We ran PBE on a neutral vacant copper site (VCu) in AlCuRu (Fmmm, orthorhombic) (supercell of 24 atoms) and found that its electronic density of states near the Fermi level (within about 0.4 eV) is 0.657 states/eV per atom.
When an arsenic substitutional on silicon (AsSi) (next to 2 Pd, 4 Pt and 2 Si) in PdPt3GeSi3 (Pm, monoclinic) (16.7% As-doped, at a (100) biaxial strain of +1.5% (ordered structure's axes)) is calculated with PBEsol, the electronic density of states near the Fermi level (within about 0.4 eV) is 0.314 states/eV per atom.